β-silicon nitride, Hf-Mg pair (HfSi–MgSi), overall spin moment 1 μB when the defect charge is +1, 0 μB when it is 0, metastable arrangement when it is 0; DD-r2SCAN; E(0/+1) - E_VBM 0.78 eV; donor ionization energy (0/+1) 6.17 eV
amorphous In-Ga oxide (In:Ga = 2:1), O atom (bonded to 3 In and 1 Ga; 3.20 Å from the defect) at an O vacancy (charge 0; the missing O was bonded to 2 In and 1 Ga; nearest metals In at 1.9 Å, In at 2.1 Å, Ga at 2.2 Å, In at 3.6 Å and In at 3.6 Å); DFT (r2SCAN) (remark: not checked against measurements; a learned potential made the glass; it may ionize in a larger cell; with the core hole its sign may differ); initial-state oxygen 1s core-electron binding energy minus its mean value in the film without defects 0.72 eV; initial-state contribution to the O 1s binding energy shift, referenced to the same atom with no defect present 0.13 eV
amorphous In-Ga-Zn oxide (In:Ga:Zn = 4:1:1), O atom (of a hydroxyl; neighbours Ga at 1.93 Å (which has 5 O), In at 2.25 Å (6 O); H at 0.971 Å; 0.97 Å from the defect) at interstitial H (charge +1; as a hydroxyl; nearest metals Ga at 2.3 Å, Ga at 2.6 Å, In at 2.7 Å, Zn at 3.2 Å and In at 3.2 Å); DFT (r2SCAN) (remark: not checked against measurements; a learned potential made the glass; without the cell's charged background, about 0.2 eV higher per unit of positive charge; with the core hole its sign may differ); initial-state oxygen 1s core-electron binding energy minus its mean value in the film without defects 0.62 eV; initial-state contribution to the O 1s binding energy shift, referenced to the same atom with no defect present 0.79 eV
amorphous 2:1:2 indium-gallium-zinc oxide, O atom (bonded to 3 In and 1 Ga at 1.91 to 2.21 Å), pristine structure from quench run 7; LAK on r2SCAN geometries (remark: such values missed their lab check; a learned potential made the glass); ¹⁷O quadrupole coupling constant (C_Q) 1.00 MHz
surface reaction SiH2Cl2(ads) → SiH2Cl(ads) + Cl(ads) on Ni/Si-terminated NiSi(111) initially covered with CH2CHCH2 at 1.7 per nm², surface cell area 1.16 nm²; RPBE//rev-vdW-DF2 (remark: the saddle is mainly another motion than the bond's breaking); reverse reaction barrier with respect to separately adsorbed products 1.62 eV
fluorinated rutile SnO2(110), with 9.3 F per nm², reaction Sn* + 4 F* + CO(g) → Sn vacancy + SnF4(CO)(g) at a top Sn atom (originally bonded to 5 O and 1 F), 1.29 nm² cell; HSE06-D3(BJ)//r2SCAN+rVV10 (remark: not checked against measurements; sensitive to the slab's thickness); overall reaction energy per removed atom 5.45 eV
wurtzite aluminum nitride, Ge-Zr pair (GeAl–ZrAl), charge +1, spin 1/2, about Cs symmetry, nucleus: N with 1 Ge at 1.89 Å and 3 Al at 1.91 to 1.93 Å, 5.02 Å from the atom with the most spin; r2SCAN on HSE06 geometries (remark: this charge is never the stable one); ¹⁴N NQCC 1.80 MHz; Voronoi spin population of the atom 0.011 electrons
clean GaAs(110), reaction PH3(g) → PH2* + H* (dissociative adsorption; PH2 goes to the Al atom and H to the As atom) at two bonded surface atoms (bare Al and bare As), 1.35 nm² cell; transition-state theory on r2SCAN+rVV10 (remark: this method missed its lab check on barriers); log10(rate/s⁻¹) per free site from the gas at 1 Torr, 400 °C -0.3; log10(rate/s⁻¹) per free site from the gas at 1 Torr, 550 °C 0.3; log10(rate/s⁻¹) per free site from the gas at 1 Torr, 700 °C 0.7; log10 of the rate constant in s⁻¹ from the adsorbed state at 400 °C 3.0; log10 of the rate constant in s⁻¹ from the adsorbed state at 550 °C 4.8; log10 of the rate constant in s⁻¹ from the adsorbed state at 700 °C 6.0